DFT results

PBEsol on r2SCAN+rVV10 geometries predicts that a t-ZrO2 (101) slab in vacuum (P42/nmc, 5 cation layers) (indexed on a 3.6 × 3.6 × 5.2 Å cell, with 2 × (O replaced by 2 F) on each face per 45 Å² cell) (remark: not checked against measurements) has a surface energy γ (mean of both faces, relative to the crystal and free HF and H2O at 0 K) of -0.23 J m⁻², an excess energy over the bulk monoclinic (P21/c) polymorph and free HF and H2O molecules at 0 K of 13.2 meV per cation, a parent-crystal ΔE vs. bulk monoclinic (P21/c) of 78.7 meV per cation, a ΔE per O → 2 F exchange vs. the bare slab (HF in, H2O out, negative if favorable) of -2.018 eV and a magnitude of the vacuum potential step across the slab of 0.00 eV.